## B3 ZnO, -3% axial strain in the [111] direction
PET-OMat-S (machine-learned potential) results
lowest optical phonon at the zone centre (negative if imaginary): 369.3 cm⁻¹

## tetragonal CdCuO2 (P-4m2)
SevenNet-l3i5 (machine-learned potential) results
lowest optical phonon at the zone centre (negative if imaginary): 128.2 cm⁻¹